Calculated properties

- van der Waals stack of two oppositely oriented CaI2 monolayers in the AbC AcB arrangement, sites lettered from the bottom, anions in capitals: rev-vdW-DF2 (remark: not checked against measurements) electrostatic potential offset between vacuum plateaus (top minus bottom) -5.6 mV, interlayer shear frequency ω_S in the rigid-layer model 12.3 1/cm, rigid-layer LBM frequency 24.4 1/cm, mean on-site electrostatic potential of the top layer with respect to that of the bottom layer -6.6 mV
- bilayer of GaSe-type GaInTe2 (Te-Ga-In-Te from the bottom) in AbbA CbbC stacking, sites lettered from the bottom, anions in capitals: HSE06-D3(BJ) on r²SCAN+rVV10 geometries (remark: not checked against measurements) electrostatic potential offset between vacuum plateaus (top minus bottom) -240.4 mV
- parallel bilayer of CdI2-type ZnBr2 on GaSe in AbbA BcA stacking, sites lettered from the bottom, anions in capitals, strained to a common lattice: HSE06-D3(BJ) on r²SCAN+rVV10 geometries (remark: not checked against measurements) electrostatic potential offset between vacuum plateaus (top minus bottom) 65.0 mV
- ZrS2 under HfSSe (Se-Hf-S from the bottom), AbC CaB-stacked bilayer, sites lettered from the bottom, anions in capitals, strained to a common lattice: HSE06-D3(BJ) on r²SCAN+rVV10 geometries (remark: not checked against measurements) electrostatic potential offset between vacuum plateaus (top minus bottom) 68.0 mV
- a parallel bilayer of GaSe-type AlSe on SnS2 in AbC AbbA stacking, sites lettered from the bottom, anions in capitals, strained to a common lattice: rev-vdW-DF2 (remark: not checked against measurements) electrostatic potential offset between vacuum plateaus (top minus bottom) 167.2 mV, interlayer shear frequency ω_S in the rigid-layer model 18.4 1/cm, rigid-layer LBM frequency 31.1 1/cm
- bilayer of GaSe-type GaInS2 (S-In-Ga-S from the bottom) on PtSe2 in AbC AbbA stacking, sites lettered from the bottom, anions in capitals, strained to a common lattice: HSE06-D3(BJ) on r²SCAN+rVV10 geometries (remark: not checked against measurements) electrostatic potential offset between vacuum plateaus (top minus bottom) 518.2 mV
- bilayer of PtSSe (Se-Pt-S from the bottom) on H-MoTe2 midway between AbA BaC and AbA CbA stacking, sites lettered from the bottom, anions in capitals, strained to a common lattice: rev-vdW-DF2 (remark: not checked against measurements) electrostatic potential offset between vacuum plateaus (top minus bottom) -854.8 mV
- ZrSSe (Se-Zr-S from the bottom) on GaSe bilayer with the GaSe layer on AbbA and the ZrSSe layer on BaC sites, sites lettered from the bottom, anions in capitals, strained to a common lattice: rev-vdW-DF2 (remark: not checked against measurements) electrostatic potential offset between vacuum plateaus (top minus bottom) 10.0 mV, interlayer shear frequency ω_S in the rigid-layer model 11.9 1/cm, rigid-layer LBM frequency 29.6 1/cm
- bilayer GaSe-structure Ga2SeTe in AbbA BccB stacking with Se faces meeting at the interface (Te-Ga-Ga-Se below, Se-Ga-Ga-Te above), sites lettered from the bottom, anions in capitals: rev-vdW-DF2 in Quantum ESPRESSO on VASP's geometries (remark: not checked against measurements; a Janus layer's step is sensitive to this code's pseudopotentials) electrostatic potential offset between vacuum plateaus (top minus bottom) -13.1 mV
- bilayer of GaSe-type Ga2SSe (S-Ga-Ga-Se from the bottom) on PtSe2 in AbC BccB stacking, sites lettered from the bottom, anions in capitals, strained to a common lattice: HSE06-D3(BJ) on r²SCAN+rVV10 geometries (remark: not checked against measurements) electrostatic potential offset between vacuum plateaus (top minus bottom) 257.5 mV
- bilayer of α-In2Se3-type Al2Te3 (fourfold side down) in AbBcA AcCbA stacking, sites lettered from the bottom, anions in capitals: rev-vdW-DF2 (remark: not checked against measurements; rough, as the gap is nearly or fully closed) electrostatic potential offset between vacuum plateaus (top minus bottom) -2068.0 mV
- bilayer of GaSe-type Ga2SeTe (Se-Ga-Ga-Te from the bottom) on ZrSe2 in AbC AbbA stacking, sites lettered from the bottom, anions in capitals, strained to a common lattice: rev-vdW-DF2 (remark: not checked against measurements; rough, as the gap is nearly or fully closed) electrostatic potential offset between vacuum plateaus (top minus bottom) 396.1 mV, interlayer shear frequency ω_S in the rigid-layer model 16.5 1/cm, rigid-layer LBM frequency 28.3 1/cm
- a bilayer of GaSe-type Ga2SSe (S-Ga-Ga-Se from the bottom) on GaSe-type Ga2SSe (Se-Ga-Ga-S from the bottom) in AbbA BccB stacking, sites lettered from the bottom, anions in capitals: HSE06-D3(BJ) on r²SCAN+rVV10 geometries (remark: not checked against measurements) electrostatic potential offset between vacuum plateaus (top minus bottom) 0.4 mV
- a bilayer of HfSSe (Se-Hf-S from the bottom) on SnS2 in AbC AcB stacking, sites lettered from the bottom, anions in capitals, strained to a common lattice: optB86b-vdW (remark: not checked against measurements) electrostatic potential offset between vacuum plateaus (top minus bottom) 124.3 mV, interlayer shear frequency ω_S in the rigid-layer model 14.5 1/cm, rigid-layer LBM frequency 31.0 1/cm
- parallel-stacked bilayer WSi2N4 (AbBcBbA BcCaCcB), at -4% biaxial strain, sites lettered from the bottom, anions in capitals: HSE06-D3(BJ) on r²SCAN+rVV10 geometries (remark: not checked against measurements) electrostatic potential offset between vacuum plateaus (top minus bottom) 80.8 mV
- parallel bilayer of ZnCl2 in the CdI2 structure on HfS2, stacking AbC–AbC, sites lettered from the bottom, anions in capitals, strained to a common lattice: HSE06-D3(BJ) on r²SCAN+rVV10 geometries (remark: not checked against measurements) electrostatic potential offset between vacuum plateaus (top minus bottom) 57.1 mV
- WS2 multilayer of 6 layers in the AbA BcB AbA CaC AbA BcB stacking order, sites lettered from the bottom, anions in capitals: HSE06-D3(BJ) on r²SCAN+rVV10 geometries (remark: not checked against measurements) electrostatic potential offset between vacuum plateaus (top minus bottom) -46.8 mV, P_2D (out of plane, positive upward) -0.414 pC/m
- a parallel bilayer of MgBr2 on HfSe2 in AbC CaB stacking, sites lettered from the bottom, anions in capitals, strained to a common lattice: HSE06-D3(BJ) on r²SCAN+rVV10 geometries (remark: not checked against measurements) electrostatic potential offset between vacuum plateaus (top minus bottom) 68.5 mV
- a bilayer of boron phosphide on MoSSe (Se-Mo-S from the bottom) in AbA Cb stacking, sites lettered from the bottom, anions in capitals, strained to a common lattice: optB86b-vdW (remark: not checked against measurements) electrostatic potential offset between vacuum plateaus (top minus bottom) -454.0 mV, interlayer shear frequency ω_S in the rigid-layer model 30.1 1/cm, rigid-layer LBM frequency 58.7 1/cm
- bilayer of GaSe-type GaInSe2 (Se-Ga-In-Se from the bottom) on ZrSe2 in AbC CbbC stacking, sites lettered from the bottom, anions in capitals, strained to a common lattice: rev-vdW-DF2 (remark: not checked against measurements) electrostatic potential offset between vacuum plateaus (top minus bottom) -78.7 mV
- parallel bilayer of H-WTe2 on PtS2 in AbC AbA stacking, sites lettered from the bottom, anions in capitals, strained to a common lattice: HSE06-D3(BJ) on r²SCAN+rVV10 geometries (remark: not checked against measurements) electrostatic potential offset between vacuum plateaus (top minus bottom) 245.1 mV
- vertically stacked bilayer of PtSSe over ZrS2 (PtSSe ordered S-Pt-Se from below) at the midway point between AbC AcB and AbC BaC stacking, sites lettered from the bottom, anions in capitals, strained to a common lattice: rev-vdW-DF2 (remark: not checked against measurements) electrostatic potential offset between vacuum plateaus (top minus bottom) 645.4 mV
- bilayer of H-MoSeTe (Se-Mo-Te from the bottom) in AbA CbC stacking, sites lettered from the bottom, anions in capitals: optB86b-vdW (remark: not checked against measurements) electrostatic potential offset between vacuum plateaus (top minus bottom) 1238.5 mV, interlayer shear frequency ω_S in the rigid-layer model 11.1 1/cm, rigid-layer LBM frequency 24.5 1/cm
- SMoSe/SeMoS bilayer of Janus MoSSe in the AbA BcB configuration, under a vertical pressure of 2 GPa, sites lettered from the bottom, anions in capitals: rev-vdW-DF2 (remark: not checked against measurements) electrostatic potential offset between vacuum plateaus (top minus bottom) -62.3 mV, interlayer shear frequency ω_S in the rigid-layer model 25.0 1/cm, rigid-layer LBM frequency 43.1 1/cm, energy splitting of the two highest occupied bands at K 76 meV, mean on-site electrostatic potential of the top layer with respect to that of the bottom layer -57.4 mV